First-principles data

[B3LYP+D3(BJ)] ScGaO3 (No. 155), under biaxial strain of +2.4% in the (0001) plane: calculated energy band gap = 5.21 eV
[HSE06@PBE] PbHg2SeTe2 (No. 44): calculated energy band gap = 0.88 eV
[GFN1-xTB (tight binding)] W4SSe7 (Pm): calculated energy band gap = 1.34 eV
[DFT-PBEsol] In4PAsSb2 (No. 8), under biaxial strain of +3% in the (001) plane: calculated energy band gap = 0.00 eV
[DFT-PBE] W5Ge3Si7 (No. 42), uniaxially strained by -1% along [100]: calculated energy band gap = 0.00 eV
[DFT-PBEsol] In4PAs3 (No. 25), under biaxial strain of -2.4% in the (001) plane: calculated energy band gap = 0.00 eV
[GW (G₀W₀@PBE)] HfZrO4 (P-4m2), +0.8% uniaxial strain along [110]: calculated energy band gap = 5.81 eV
[DFT-PBEsol] In2ScGa2AlN6 (No. 8), uniaxially strained by -0.5% along [001]: calculated energy band gap = 1.36 eV